Calculated properties

Task: estimate the r2SCAN + Landauer transport result for hydrogen impurity at the Σ5 (310)[001] symmetric tilt boundary in fcc rhodium (at interstitial sites, 4.38 atoms nm⁻² of solute) (remark: this method missed its lab check on pure metals' clean boundaries; may not be converged).
Answer: Δγ_GB (specific resistance change from the clean GB) 0.012 fΩ m², Sharvin-corrected specific resistance 0.537 fΩ m², average reflection probability R 56.0 % and Landauer conductance per unit cross-sectional area 1.042 ×10¹⁵ S/m²

Q: What does ωB97M-V//ωB97X-D3(BJ) give for the dissociative ionization channel e⁻ + Hf(SiH3)4 → Hf(SiH3)3⁺ + SiH3 + 2e⁻ (gas phase, rearranged cation) (remark: not checked against measurements)?
A: The reaction threshold energy from thermochemistry at 0 K is 9.21 eV.

Task: estimate the hybrid DFT (HSE06) result for interstitial Ru in 3R-MoS2 (R3m) (remark: a lower state may be missing; less sure for a partly filled d or f shell; a charge may not be stable; this method missed its lab check).
Answer: (-1/-2) double acceptor level above the valence band 1.17 eV and (-1/-2) double acceptor level below the conduction band 0.17 eV

Task: estimate the r2SCAN+rVV10 result for the reaction MoO2Cl2 → MoO2Cl* + Cl* at a full inhibitor layer of (diethylamino)trimethylsilane (bound by SiMe3(NEt2) → C4H10N* + SiC3H9*; 1.3 per nm²) on Mo (110), bare (1.54 nm² supercell) (remark: not checked against measurements; the inhibitors move aside, over an unknown barrier).
Answer: final-state energy with products adsorbed, relative to reactants at infinite separation -4.41 eV

Q: What does r2SCAN+rVV10 give for Y_Hf–V_O pair at the 180° (100) DW in polar o-phase Hf0.5Zr0.5O2 (Pca2_1) (tetragonal pattern: kept, polar layers: in register, cation order: alternating planes along c, defect charge: +1, positions in nonpolar parent cell: (0, 0, 0) and (0.25, -0.25, 0.25), O site coordination: 3, wall area per defect: 51 Å², wall motion path: O stays in its cation tetrahedron) (remark: not checked against measurements; the defect changes its form as the wall passes; a layer can be half reversed, so the wall's places are only nominal; the wall slides freely from some places; the fixed cell favours places midway through a step; depends on the cell's width; uncorrected for its images' field, which can attract the wall)?
A: The ΔE_barrier for the DW to pass the defect, overall, easier direction is 0.982 eV and the overall barrier to wall passage through the defect, higher-barrier direction is 1.119 eV.

Task: estimate the r2SCAN ΔSCF on r2SCAN+rVV10 geometries result for an O atom (bonded to H and S; donating an H bond to O) of intact adsorbed MeSO3H on hydroxylated monoclinic HfO2(-111) surface (2.3 terminal OH/nm², 2.3 bridging OH/nm²) (surface coverage 0.76 nm⁻²) (remark: its lab check passed, but had no case like this; at best metastable, as a reacted form is lower).
Answer: O 1s core-electron binding energy (CEBE) from the adsorbate-free substrate's vacuum level on a scale anchored to one measured line 539.86 eV, O 1s binding energy shift relative to the substrate peak 4.65 eV, O 1s BE shift from the substrate line (initial-state part only) 3.13 eV and final-state component of the O 1s CLS (referenced to the substrate line) 1.52 eV

Task: estimate the DFT (r2SCAN) result for B at the N position in rock-salt titanium mononitride (remark: not checked against measurements).
Answer: defect relaxation volume 3.2 Å^3, dE_f/dε for biaxial strain in the (001) plane, tension positive -92 meV/% and strain coefficient of the formation energy for uniaxial stress along [100], tension positive -38 meV/%

Q: What does transition-state theory on r2SCAN on r2SCAN+rVV10 geometries give for one Ne atom in non-crystalline SiOCN with 11 atom % H (represented by Si40O40N18C10H14) (remark: not checked against measurements; the glass is a bond-switching model; uncertain by an order of magnitude or more; a real film may be far more permeable; in some cells the top is approximate, as no saddle converged)?
A: The common logarithm of the infinite-dilution permeability in mol m⁻¹ s⁻¹ Pa⁻¹ at T = 25 °C (median of 5 supercells) is -20.4, the common logarithm of the infinite-dilution permeability in mol m⁻¹ s⁻¹ Pa⁻¹ at T = 200 °C (median of 5 supercells) is -17.9 and the common logarithm of the infinite-dilution permeability in mol m⁻¹ s⁻¹ Pa⁻¹ at T = 400 °C (median of 5 supercells) is -16.6.

Task: estimate the PBEsol ΔSCF on r2SCAN+rVV10 geometries result for an O atom (bonded to Cr; one of 2 alike) of gaseous dichlorodioxochromium (CrO2Cl2) (isolated molecule).
Answer: O 1s XPS binding energy on the vacuum scale with single-line experimental calibration 538.80 eV and E_B(O 1s) − E_B(O 1s of O bonded to 2 H in gas-phase H2O) -1.10 eV

Q: What does r2SCAN+rVV10 give for a surface Al atom (bonded to 3 N, and to C of the adsorbate; 0.1 Å above the adsorbate-free surface's top heavy atom) beside reacted AlMe3 (split into C2H6Al (on Al and N) and CH3 (on Al)) on clean (10-10) surface of AlN (surface coverage 1.08 nm⁻²) (remark: other products may be lower)?
A: The shortest Al-N bond distance is 1.89 Å, the longest Al-N bond distance is 1.93 Å and the surface–adsorbate Al–C bond length is 1.99 Å.

Task: estimate the r2SCAN-D4//ωB97X-D3(BJ) result for the gas-phase adduct of InF3 with HCOOH preceding protonolysis to In(HCOO)F2 and HF (total electron spin 0) (remark: not checked against measurements).
Answer: enthalpy change from the free reactants at 298 K -148.0 kJ/mol

Task: estimate the DFT-PBEsol result for the band of the bend of OH bonded to three Mg and Mo (the lower in wavenumber of 2 such; one mode per cell) at the reacting site after the step O-H* + MoO2Cl2 → O-MoO2Cl* + HCl on hydroxylated MgO(111), with 13.1 bridging OH per nm² (cell area 0.9 nm²) (remark: not checked against measurements; the product may have lower forms; rough, from few k-points).
Answer: IR intensity per cell summed over both in-plane directions 250 km/mol

Q: What does ωB97M-V/C-PCM//B3LYP-D4 give for the aqueous cleavage of the Si-O bond of Si(OH)2-O in the ring Si(OH)2O(Si(OH)2O)3 (a cluster model of SiO2) by acid hydrolysis with H3O⁺ (3 additional explicit H₂O, etchant at 1 mol L⁻¹, associative reaction path) (remark: this method missed its lab check; probably too high, as the hydronium must stay beside the bond)?
A: The free energy of activation ΔG_act (25 °C, max. rise from reactants or any prior minimum) is 81.9 kJ/mol and the log10 of the Eyring rate constant per bond (s⁻¹) at 25 °C and 1 M etchant is -1.6.

Q: What does HSE06-D3(BJ)//r2SCAN+rVV10 give for the etch step NF3(g) → 2 F (each on 1 W) + NF (on 1 O) (NF3 breaking its N-F bond) on uncovered monoclinic WO3 (001) (1.08 nm² surface cell) (remark: not checked against measurements)?
A: The binding energy of the reactant on the surface before reaction (negative if bound) is -0.34 eV and the reaction energy with the separated reactants as the zero of energy is -1.44 eV.

Task: estimate the transition-state theory on ωB97M-V//r2SCAN+rVV10 result for the reaction O-H* + HfCl4 → O-HfCl3* + HCl at a full inhibitor layer of (dimethylamino)trimethylsilane (bound by SiMe3(NMe2) + H* → SiC3H9* + C2H7N; 0.7 per nm²) on methylated amorphous SiO2 with 2.8 × 10¹⁴ Si-CH3/cm² and 1.4 × 10¹⁴ OH/cm² (SiOCH model) (10 Pa gas pressure, 1.45 nm² cell) (remark: not checked against measurements; one patch of a glass that a learned potential made; the slab may have a lower form; with estimated vibrations).
Answer: activation energy of the reaction from the adsorbed state, from the local Arrhenius slope at 250 °C 0.60 eV, log10 of the rate constant from the adsorbed state in s⁻¹ at 250 °C 6.9, log10(k_−1/s⁻¹) for the reverse step at 250 °C 8.3, Arrhenius-form activation energy for release of the gaseous product from the surface at 250 °C 0.26 eV, log10 of the first-order rate constant for desorption of the gaseous product in s⁻¹ at 250 °C 11.4 and log10 of the reaction probability at 250 °C -5.9

Q: What does detailed balance with unit sticking on RPBE//rev-vdW-DF2 give for CH3NCNCH3(ads) on CoSi2(111) with Si termination (remark: the same calculation in rev-vdW-DF2 missed its lab check on binding energies)?
A: The log10(k_d/s⁻¹) for desorption at 200 °C is 5.8, the log10(k_d/s⁻¹) for desorption at 300 °C is 8.1 and the log10(k_d/s⁻¹) for desorption at 400 °C is 9.6.